Computed values

* α-cristobalite SiO2(101) with 4.9 single silanols per nm², etch step (*NH)(*O)2SiF + HF(g) + HF(g) → (*NH)(*O)SiF2 + *OH + HF(g) (HF breaking the Si-O back bond, with a second HF as the proton's relay; NH in place of one of the site's O neighbours), 1.63 nm² cell: rev-vdW-DF2//r²SCAN+rVV10 (remark: not checked against measurements; a better way to the gas may need less) E_des of the gaseous product 0.46 eV